DFT results

Task: estimate the r2SCAN result for WRu6Si (P-6m2, No. 187).
Answer: spin polarization of the current (negative for minority spin) -10 %, smallest principal plasma frequency 3.17 eV, max. eigenvalue of the ωp tensor 3.61 eV, resistivity scaling figure of merit ρ0 × λ 14.5 10⁻¹⁶ Ω m², best-axis resistivity scaling figure of merit ρ0 × λ 12.5 10⁻¹⁶ Ω m² and highest ρλ among the transport axes 15.8 10⁻¹⁶ Ω m²

Task: estimate the r2SCAN result for VFe3Co4 (R-3m, No. 166).
Answer: spin polarization of the current (negative for minority spin) 22 %, smallest principal plasma frequency 3.39 eV, max. eigenvalue of the ωp tensor 3.45 eV, resistivity scaling figure of merit ρ0 × λ 17.6 10⁻¹⁶ Ω m², best-axis resistivity scaling figure of merit ρ0 × λ 17.3 10⁻¹⁶ Ω m² and highest ρλ among the transport axes 17.8 10⁻¹⁶ Ω m²

Task: estimate the r2SCAN result for ThAl2 (I41/amd, No. 141).
Answer: spin polarization of the current (negative for minority spin) 0.00 %, smallest principal plasma frequency 1.48 eV, max. eigenvalue of the ωp tensor 1.63 eV, resistivity scaling figure of merit ρ0 × λ 102.6 10⁻¹⁶ Ω m², best-axis resistivity scaling figure of merit ρ0 × λ 98.2 10⁻¹⁶ Ω m² and highest ρλ among the transport axes 112.5 10⁻¹⁶ Ω m²

Q: What does r2SCAN give for CsCl-type CoGa?
A: The spin polarization of the current (negative for minority spin) is 0.00 %, the smallest principal plasma frequency is 4.61 eV, the max. eigenvalue of the ωp tensor is 4.61 eV, the resistivity scaling figure of merit ρ0 × λ is 13.4 10⁻¹⁶ Ω m², the best-axis resistivity scaling figure of merit ρ0 × λ is 13.4 10⁻¹⁶ Ω m² and the highest ρλ among the transport axes is 13.4 10⁻¹⁶ Ω m².

Q: What does r2SCAN give for Mo3Si5 (P4/mmm, No. 123)?
A: The spin polarization of the current (negative for minority spin) is 0.00 %, the smallest principal plasma frequency is 3.27 eV, the max. eigenvalue of the ωp tensor is 4.82 eV, the resistivity scaling figure of merit ρ0 × λ is 13.7 10⁻¹⁶ Ω m², the best-axis resistivity scaling figure of merit ρ0 × λ is 10.9 10⁻¹⁶ Ω m² and the highest ρλ among the transport axes is 28.8 10⁻¹⁶ Ω m².

Task: estimate the r2SCAN result for Ta2W3Ni4 (I4mm, No. 107).
Answer: spin polarization of the current (negative for minority spin) 0.00 %, smallest principal plasma frequency 2.49 eV, max. eigenvalue of the ωp tensor 3.39 eV, resistivity scaling figure of merit ρ0 × λ 18.5 10⁻¹⁶ Ω m², best-axis resistivity scaling figure of merit ρ0 × λ 15.1 10⁻¹⁶ Ω m² and highest ρλ among the transport axes 33.6 10⁻¹⁶ Ω m²

Task: estimate the r2SCAN result for FeAl (Imma, No. 74).
Answer: spin polarization of the current (negative for minority spin) 0.00 %, smallest principal plasma frequency 2.60 eV, max. eigenvalue of the ωp tensor 2.67 eV, resistivity scaling figure of merit ρ0 × λ 21.6 10⁻¹⁶ Ω m², best-axis resistivity scaling figure of merit ρ0 × λ 21.3 10⁻¹⁶ Ω m² and highest ρλ among the transport axes 22.1 10⁻¹⁶ Ω m²

Q: What does r2SCAN give for fluorite-type CuAl2 (Fm-3m, No. 225)?
A: The spin polarization of the current (negative for minority spin) is 0.00 %, the smallest principal plasma frequency is 8.20 eV, the max. eigenvalue of the ωp tensor is 8.20 eV, the resistivity scaling figure of merit ρ0 × λ is 9.2 10⁻¹⁶ Ω m², the best-axis resistivity scaling figure of merit ρ0 × λ is 9.2 10⁻¹⁶ Ω m² and the highest ρλ among the transport axes is 9.2 10⁻¹⁶ Ω m².

Task: estimate the r2SCAN result for Nb2FeAl3 (P4332, No. 212).
Answer: spin polarization of the current (negative for minority spin) 0.00 %, smallest principal plasma frequency 1.02 eV, max. eigenvalue of the ωp tensor 1.02 eV, resistivity scaling figure of merit ρ0 × λ 55.1 10⁻¹⁶ Ω m², best-axis resistivity scaling figure of merit ρ0 × λ 55.1 10⁻¹⁶ Ω m² and highest ρλ among the transport axes 55.1 10⁻¹⁶ Ω m²

Task: estimate the r2SCAN result for Sr3LaAl8 (R3m).
Answer: spin polarization of the current (negative for minority spin) 0.00 %, smallest principal plasma frequency 3.66 eV, max. eigenvalue of the ωp tensor 4.19 eV, resistivity scaling figure of merit ρ0 × λ 18.9 10⁻¹⁶ Ω m², best-axis resistivity scaling figure of merit ρ0 × λ 17.4 10⁻¹⁶ Ω m² and highest ρλ among the transport axes 22.8 10⁻¹⁶ Ω m²

Task: estimate the r2SCAN result for CsCl-type CoSi (Pm-3m).
Answer: spin polarization of the current (negative for minority spin) 65 %, smallest principal plasma frequency 4.88 eV, max. eigenvalue of the ωp tensor 4.88 eV, resistivity scaling figure of merit ρ0 × λ 17.8 10⁻¹⁶ Ω m², best-axis resistivity scaling figure of merit ρ0 × λ 17.8 10⁻¹⁶ Ω m² and highest ρλ among the transport axes 17.8 10⁻¹⁶ Ω m²

Task: estimate the r2SCAN result for TaMnAl (Cmcm).
Answer: spin polarization of the current (negative for minority spin) 0.00 %, smallest principal plasma frequency 1.49 eV, max. eigenvalue of the ωp tensor 2.01 eV, resistivity scaling figure of merit ρ0 × λ 28.4 10⁻¹⁶ Ω m², best-axis resistivity scaling figure of merit ρ0 × λ 23.5 10⁻¹⁶ Ω m² and highest ρλ among the transport axes 41.1 10⁻¹⁶ Ω m²

Q: What does r2SCAN give for Ta2MnAl3 (P63/mmc, No. 194)?
A: The spin polarization of the current (negative for minority spin) is 0.00 %, the smallest principal plasma frequency is 2.04 eV, the max. eigenvalue of the ωp tensor is 2.57 eV, the resistivity scaling figure of merit ρ0 × λ is 26.8 10⁻¹⁶ Ω m², the best-axis resistivity scaling figure of merit ρ0 × λ is 20.9 10⁻¹⁶ Ω m² and the highest ρλ among the transport axes is 31.1 10⁻¹⁶ Ω m².

Task: estimate the r2SCAN result for ZrCo2Si2 (P4/nmm, No. 129).
Answer: spin polarization of the current (negative for minority spin) 0.00 %, smallest principal plasma frequency 2.53 eV, max. eigenvalue of the ωp tensor 4.01 eV, resistivity scaling figure of merit ρ0 × λ 14.6 10⁻¹⁶ Ω m², best-axis resistivity scaling figure of merit ρ0 × λ 12.0 10⁻¹⁶ Ω m² and highest ρλ among the transport axes 25.9 10⁻¹⁶ Ω m²

Q: What does r2SCAN give for YRu2Si2 (I4/mmm, No. 139)?
A: The spin polarization of the current (negative for minority spin) is 0.00 %, the smallest principal plasma frequency is 4.25 eV, the max. eigenvalue of the ωp tensor is 5.55 eV, the resistivity scaling figure of merit ρ0 × λ is 13.4 10⁻¹⁶ Ω m², the best-axis resistivity scaling figure of merit ρ0 × λ is 9.9 10⁻¹⁶ Ω m² and the highest ρλ among the transport axes is 16.2 10⁻¹⁶ Ω m².

Task: estimate the r2SCAN result for MoReIr2 (Pmm2, No. 25).
Answer: spin polarization of the current (negative for minority spin) 0.00 %, smallest principal plasma frequency 5.46 eV, max. eigenvalue of the ωp tensor 6.89 eV, resistivity scaling figure of merit ρ0 × λ 8.9 10⁻¹⁶ Ω m², best-axis resistivity scaling figure of merit ρ0 × λ 7.1 10⁻¹⁶ Ω m² and highest ρλ among the transport axes 12.7 10⁻¹⁶ Ω m²